First-principles data

orthorhombic GeO₂ [Pna2₁], at T = 600 K by r²SCAN => lattice thermal conductivity (a) 2.3 W/(m K), lattice thermal conductivity (b) 3.1 W/(m K), lattice thermal conductivity (c) 2.9 W/(m K)